Calculated properties

1. a-InGaZnO$_{4}$ (low density, 4.75 g/cc), Zn atom (bonded to 4 O at 1.90 to 2.00 Å), quenched sample no. 3, free of defects: LAK on r²SCAN geometries (remark: such values missed their lab check; a learned potential made the glass) quadrupole coupling C_Q of ⁶⁷Zn 26.9 MHz